r2SCAN + T-matrix gives the point defect As<sub>i</sub> in AlN (q = -1) (remark: not checked against measurements; the defect's scattering is probably a little low; a charged defect's resonance can depend on the cell's size; rough, as an atom is too loosely held to be harmonic) a f<sub>res</sub>,min from the phonon scattering phase shifts, sharp or broad resonance of 1.8 THz.
HSE06 (partly with r2SCAN force constants) + T-matrix predicts that the point defect Cu<sub>Al</sub> in alpha-Al<sub>2</sub>O<sub>3</sub> (R-3c) (neutral charge state, spin magnetic moment 2 μ<sub>B</sub>) (remark: not checked against measurements; leaves out scattering by the defect's spin or reorientation) has a f<sub>res</sub>,min from the phonon scattering phase shifts, sharp or broad resonance of 11 THz.
HSE06 (partly with r2SCAN force constants) + T-matrix gives the point defect Ni<sub>Si</sub> in 3C-CSi (F-43m) (q = +2) (remark: not checked against measurements; the defect's scattering is probably a little low; a charged defect's resonance can depend on the cell's size; from a small supercell, whose images affect the defect strongly) a f<sub>res</sub>,min from the phonon scattering phase shifts, sharp or broad resonance of 6.3 THz.
r2SCAN + T-matrix gives the point defect Zr<sub>Hf</sub> in baddeleyite-type HfO<sub>2</sub> (charge state q = 0) (remark: not checked against measurements; the host's anharmonic force constants fit less well than usual) a f<sub>res</sub>,min from the phonon scattering phase shifts, sharp or broad resonance of 6.3 THz.
HSE06 (partly with r2SCAN force constants) + T-matrix gives the point defect Re<sub>Mg</sub> in MgO (q = -1) (remark: not checked against measurements; the defect's scattering is probably a little low; a charged defect's resonance can depend on the cell's size) a f<sub>res</sub>,min from the phonon scattering phase shifts, sharp or broad resonance of 4.3 THz.
HSE06 (partly with r2SCAN force constants) + T-matrix gives the point defect B<sub>Ga</sub> in monoclinic Ga<sub>2</sub>O<sub>3</sub> (boron relaxed away from the tetrahedral gallium site, charge-neutral) (remark: not checked against measurements) a f<sub>res</sub>,min from the phonon scattering phase shifts, sharp or broad resonance of 5.8 THz.
HSE06 (partly with r2SCAN force constants) + T-matrix gives the point defect C<sub>i</sub> in BN (F-43m) (-1 charge state with 1 unpaired e⁻) (remark: not checked against measurements; the defect's scattering is probably a little low; a charged defect's resonance can depend on the cell's size; leaves out scattering by the defect's spin or reorientation; from a small supercell, whose images affect the defect strongly) a f<sub>res</sub>,min from the phonon scattering phase shifts, sharp or broad resonance of 8.2 THz.
r2SCAN + T-matrix gives La on Ga's site in zinc-blende GaAs (F-43m) (neutral, La relaxed off the site) (remark: not checked against measurements; rough, as an atom is too loosely held to be harmonic) a f<sub>res</sub>,min from the phonon scattering phase shifts, sharp or broad resonance of 0.96 THz.